Calculated properties

compound	space group	system	experiment	method	remark	result
O-site vacancy in an amorphous InGaZnO4 model cooled at 270 K/ps	-	168-atom sample no. 8, Fermi level at the conduction band minimum, against ½O2	-	DFT (r2SCAN)	a learned potential made the glass; not checked against measurements; corrected for the glass's own relaxation	E_f at the most stable site (q = +2) 2.14 eV
alpha-alumina	-	Mg replacing Al	Al2O3 (sapphire, R-3c): defect level above the valence band 0.7 eV (single crystal, for Mg, 220 to 300 K, acceptor, thermal energy to free trapped hole, compensated crystals after UV excitation, thermal recombination kinetics)	hybrid DFT (HSE06)	a lower state may be missing; the host's gap may be too narrow; not checked against measurements	(0/−) thermodynamic transition level above the valence band edge 0.70 eV; (0/−) thermodynamic transition level below the conduction band edge 7.41 eV
4H-SiC	P63mc	P on Si's site next to a vacancy of Si, 4H polytype, charge -1, spin 1, on the hexagonal site of Si and the quasi-cubic site of Si, about Cs symmetry, nucleus: Si with 4 C at 1.83 to 1.90 Å, 1.83 Å from the atom with the most spin, mean of 2 alike	-	DD-PBE0 on HSE06 geometries	the isotropic part lacks core polarization	isotropic ²⁹Si hyperfine parameter A_iso 13.4 MHz; axial spin-dipolar term b of the ²⁹Si A-tensor (A∥ = a_iso + 2b) 0.22 MHz
[Mn(O2)(H2O)4]⁺(aq)	-	distorted octahedral, quintet, ligand bound by 2 O; ligand, in any protonation state: peroxide	-	B3LYP-D4/C-PCM with no outer waters	spin-contaminated	harmonic frequency of the highest-energy normal mode 3828 1/cm
the reaction SiH2Cl2* → SiHCl2* + H* on Si-terminated CoSi2(111)	-	-	-	rev-vdW-DF2	the saddle is mainly another motion than the bond's breaking	r(Si···H) of the scissile bond in the transition structure 1.52 angstrom; magnitude of the imaginary vibrational wavenumber at the saddle point, slab kept rigid 45 1/cm; Q_ads^TS (Bader, net) -0.02 e; ΔZPE‡ (forward) -0.04 eV
ionizing electron–GeF4(NH3) collision in the gas phase that yields the GeF4 cation, a neutral NH3 fragment and 2 free electrons	-	-	-	r2SCAN-D4//ωB97X-D3(BJ)	not checked against measurements	thermodynamic threshold energy at 0 K 15.08 eV
Mo(CO)6/O3 thermal ALD process for Mo on Mo(321)	-	doses: 10 Pa for 2 s then 100 Pa for 10 s, with 5 s purges	-	a mean-field microkinetic model on rev-vdW-DF2 (worse than guessing on published processes)	this model missed its lab check; every site acts as a step edge in the model; the model has no sink for the precursor's carbon, so any that stays limits growth; saturation is unsure, as dense layers rebuild the surface; by-products leave only because the model's crowding weakens their binding; unlimited, CVD-like growth from an endless supply of gas, with solid C favoured	net Mo growth per cycle at 300 °C 53000 atoms/nm²; net Mo growth per cycle at 400 °C 15000 atoms/nm²
the reaction Ir(acac)3(g) + 9/2 CH3CH(CH3)OH(g) → Ir(s) + 9/2 CH3C(CH3)O(g) + 6 CH3CHO(g) + 3/2 C2H4(g)	-	acac: acetylacetonate	-	optB88-vdW//rev-vdW-DF2	this method missed its lab check, putting depositions too far uphill	ZPE-uncorrected reaction energy (electronic energies only) 4.83 eV; free energy of reaction, ΔGr, at 200 °C and a partial pressure of 1 bar for each gas -1.92 eV; free energy of reaction, ΔGr, at 300 °C and a partial pressure of 1 bar for each gas -3.14 eV; free energy of reaction, ΔGr, at 400 °C and a partial pressure of 1 bar for each gas -4.36 eV
Ni substituting for W at the Σ9 (114)[1-10] symmetric tilt grain boundary in bcc W	-	one Ni atom per 0.21 nm² of boundary, pulled along its normal at 0 K with the lateral lattice held, 34-site bicrystal 4.5 Å across at its narrowest with boundaries 13 Å apart	-	DFT (r2SCAN)	not checked against measurements; usually a few % past an instability	maximum normal stress in a first-principles tensile test 31.3 GPa
CHCCHC(ads) on Al-terminated CuAl2(001), θ phase	-	-	-	RPBE//rev-vdW-DF2	the same calculation in rev-vdW-DF2 missed its lab check; the surface itself rearranges	formation energy (reference species: CH4(g), H2(g)) 6.86 eV
V_O–N complex near the a-Al2O3/a-InGa3Zn2O8 interface	-	1.1 Å into the amorphous InGa3Zn2O8 from interface 1	-	TASK	one site in one model; a metastable level in HSE06; the glass itself may hold the carrier; includes a wider rearrangement of the stack; an unsure charge correction; its depth differs with its charge; the same calculation in HSE06 missed its lab check	E(+4/+3) − EV, with EV of amorphous InGa3Zn2O8 0.54 eV
hydroxylated m-HfO2(-111) with 2.3 terminal and 2.3 bridging OH groups per nm²	-	reaction O-H* + Hf(MeCp)2Me(OMe) → O-Hf(MeCp)2(OMe)* + CH4 (first ligand exchange), 1.31 nm² cell	-	rev-vdW-DF2//r2SCAN+rVV10	not checked against measurements	ΔE_ads before reaction (negative if bound) -1.10 eV; energy change from the separated reactants to the separated products, at the energetically preferred site found -2.95 eV
wurtzite ZnO alloyed with Be at 8.33% of the cation sites	-	(0001) film at +1% biaxial strain, one quasi-random Zn44Be4O48 cell	-	r2SCAN+rVV10	-	mean Born effective charge of Zn, ⊥ c 2.08 e; average Born effective charge of Zn along the c axis 2.12 e; mean Born effective charge of Be, ⊥ c 1.98 e; average Born effective charge of Be along the c axis 1.98 e; mean Born effective charge of O, ⊥ c -2.07 e; average Born effective charge of O along the c axis -2.11 e
fluorine-terminated (101) surface of α-cristobalite SiO2 with 4.9 F atoms/nm²	-	Al atom (bonded to 2 C and Cl, and to F of the surface) of intact adsorbed AlMe2Cl, coverage 0.61 per nm²	-	PBEsol ΔSCF on r2SCAN+rVV10 geometries	its lab check passed, but had no case like this; its calibration, in a metal, may not carry over	EB(Al 2p3/2) (adsorbate-free surface E_vac = 0, calibrated to one experimental line) 79.53 eV
gas-phase reaction In(vinyl)Cl2 → InCl2 + vinyl	-	-	-	a collision-limit estimate on ωB97M(2)//PBE0-D3(BJ)	not checked against measurements	log10 k∞ (s⁻¹), upper bound, 200 °C -13.9; log10 k∞ (s⁻¹), upper bound, 300 °C -8.2; log10 k∞ (s⁻¹), upper bound, 400 °C -4.1
clean monoclinic ZrO2(-111)	-	ordered monolayer of the phosphonic acid C10H6F17O3P (R-PO(OH)2 → RPO3H* + H*, R = 1H,1H,2H,2H-perfluorodecyl, H* on a surface anion), 2.25 molecules per nm², 1 per cell	-	optB88-vdW on rev-vdW-DF2 geometries	this kind of calculation missed its lab check; such changes were mostly too negative; protons moved, so the layer isn't quite the equation's product	coating-induced vacuum level shift without band bending 0.19 eV
freestanding (011)-oriented nonpolar Pbcn Hf0.5Zr0.5O2 thin film with a thickness of 8 cation layers	-	indexed on a 4.9 × 5.7 × 5.2 Å cell, Hf and Zr in alternate planes, bare	-	r2SCAN+rVV10	not checked against measurements; the k-mesh can miss a band edge	ionisation energy on the higher-vacuum-level side 7.39 eV; IP (surface with the lower vacuum level) 7.12 eV; electron affinity of the surface with the higher vacuum level 2.95 eV; EEA on the low-vacuum-level side of the slab 2.67 eV; calculated E_gap (counting any surface states) 4.45 eV
diamond cubic silicon	-	pair made of a C interstitial and a Sn substitutional, charge +1, spin 1/2, about Cs symmetry, nucleus: Si with 4 Si at 2.31 to 2.36 Å, 3.39 Å from the atom with the most spin, mean of 2 alike	-	r2SCAN on HSE06 geometries	sensitive to the k-mesh; rough, as it's sensitive to the k-mesh; the isotropic part lacks core polarization	isotropic ²⁹Si hyperfine parameter A_iso -42.4 MHz; axial spin-dipolar term b of the ²⁹Si A-tensor (A∥ = a_iso + 2b) -5.31 MHz
amorphous 2:3:1 indium-gallium-zinc oxide	-	In atom (neighbours O at 2.08, 2.16, 2.21, 2.21, 2.22 and 2.22 Å; nearest metal In at 3.28 Å; 2.65 Å from the defect) at interstitial H (charge +1; as a hydroxyl; nearest metals Ga at 2.4 Å, In at 2.6 Å, In at 2.9 Å, Zn at 3.0 Å and Ga at 3.1 Å)	-	LAK on r2SCAN geometries	such values missed their lab check, which had only other elements; a learned potential made the glass; includes a lasting rearrangement of the glass	¹¹⁵In C_Q -107 MHz; EFG asymmetry parameter η 0.56
amorphous SiBCN with 8% H (modelled as Si28B24N54C8H10)	-	one N2 molecule, at one cell's bottleneck, centred 1.69 Å from the nearest atom of the undisturbed glass, closest contact N to H 1.77 Å	-	transition-state theory on r2SCAN+rVV10	not checked against measurements; the glass is a bond-switching model; for the intact gas, which may also react with the glass; what the saddle joins is unconfirmed; the top is approximate, as no saddle converged; uncertain by an order of magnitude or more; a real film may be far more permeable	log10 P at 25 °C for that cell (dilute-gas permeability P in mol/(m·s·Pa)) -27.2; log10 P at 200 °C for that cell (dilute-gas permeability P in mol/(m·s·Pa)) -22.8; log10 P at 400 °C for that cell (dilute-gas permeability P in mol/(m·s·Pa)) -20.4
single gas-phase pair of neutral V and Hg atoms	-	lowest electronic state found, head-on collision, by centre-of-mass energy	-	scalar-relativistic LDA	not checked against measurements	minimum internuclear distance at a collision energy of 1000 eV 0.647 angstrom; minimum internuclear distance at a collision energy of 3000 eV 0.4632 angstrom
wurtzite Al0.75Sc0.25N alloyed with In at 8.33% of the cation sites	-	stress-free, one quasi-random Al32Sc12In4N48 cell	-	r2SCAN+rVV10	-	mean Born effective charge of N, ⊥ c -2.72 e; average Born effective charge of N along the c axis -2.87 e
pristine Co(0001)	-	Cl atom (in Cl2Si; bonded to Si; one of 2 alike) of reacted SiH2Cl2 (split into Cl2Si (on Co) and 2 × H (on Co)), coverage 1.19 per nm²	-	PBEsol ΔSCF on r2SCAN+rVV10 geometries	its lab check passed, but had no case like this; other products may be lower	Cl 2p3/2 core-level binding energy relative to EF (calibrated against one experimental peak) 198.98 eV
gas-phase dissociative ionization e⁻ + SiCl2(OSiMe3) → SiCl(OSiMe3) + Cl⁺ + 2 e⁻	-	-	-	B2GP-PLYP-D3(BJ)//ωB97X-D3(BJ)	not checked against measurements	thermodynamic threshold energy at 0 K 15.67 eV
reaction of adsorbed NH with adsorbed O to give adsorbed OH and adsorbed N on the Si-terminated (112) surface of tetragonal MoSi2	-	-	-	harmonic transition-state theory on RPBE//rev-vdW-DF2	-	lg(kf/s⁻¹) at 200 °C, site-normalised, unit coverages 8.7; lg(kf/s⁻¹) at 300 °C, site-normalised, unit coverages 9.5; lg(kf/s⁻¹) at 400 °C, site-normalised, unit coverages 10.1
amorphous oxide of In and Ga in the atomic ratio 2:1	-	In atom (with a share of the trapped electrons; neighbours O at 2.08, 2.13, 2.19, 2.29 and 2.42 Å; nearest metal In at 3.03 Å; 2.13 Å from the defect) at an O vacancy (charge 0; the missing O was bonded to 4 In; nearest metals In at 1.9 Å, In at 2.1 Å, In at 2.2 Å, In at 2.6 Å and In at 3.6 Å)	-	HSE06 on r2SCAN geometries	such values missed their lab check, which had only other elements; a learned potential made the glass; it may ionize in a larger cell	¹¹⁵In C_Q -198 MHz; EFG asymmetry parameter η 0.58
gas-phase dissociative electron attachment e⁻ + Ru(allyl)2(CO) → Ru(allyl)(CO) + allyl⁻	-	-	-	r2SCAN-D4//ωB97X-D3(BJ)	not checked against measurements	thermodynamic threshold energy at 0 K 2.49 eV
atomic O adsorbed on θ-TaN(0001), with a full layer of NH in the places of the next N	-	coverage 1.12 per nm²	-	r2SCAN+rVV10	the program warned about an electronic state; an idealized termination; a bond of the surface opens	shortest bond from adsorbate O to surface Ta 1.73 angstrom
[SnF3(OH)2(H2O)]⁻(aq) → [SnF3(OH)2]⁻(aq) step (octahedral → TBP, both in the singlet state)	-	balanced by liquid water	-	LC-ωPBE-D3(BJ)/SMD//B3LYP-D4 with no outer waters	not checked against measurements	change in standard Gibbs free energy at 25 °C 9.2 kJ/mol
β-Si3N4	P63/m	interstitial C, charge +3, spin 1/2, about Cs symmetry, nucleus: Si with 4 N at 1.70 to 1.87 Å, 2.35 Å from the atom with the most spin, mean of 2 alike	-	hybrid DFT (HSE06)	the isotropic part lacks core polarization	eigenvalue of A(²⁹Si) closest to zero -27.4 MHz; ²⁹Si principal hyperfine coupling constant (intermediate in magnitude) -28.6 MHz; largest-magnitude principal component of A(²⁹Si) -30.4 MHz
orthorhombic Pca2_1 Hf0.5Zr0.5O2 with Al and Sc on 6.25% and 6.25% of the cation sites and compensating V_O on 3.12% of the O sites	-	stress-free, one quasi-random Hf14Zr14Al2Sc2O62 cell, uniform polarization reversal through the tetragonal structure	-	r2SCAN+rVV10	a more distorted form of the stress-free polar phase is lower	transition-state cell volume normalised by the number of cation sites 33.21 Å3; calculated E_gap (at the transition state) 4.04 eV
gas-phase dissociative electron attachment e⁻ + GeMe(OH)2 → Ge(OH)2⁻ + CH3	-	-	-	CCSD(T)//ωB97X-D3(BJ)	not checked against measurements	thermodynamic threshold energy at 0 K 0.91 eV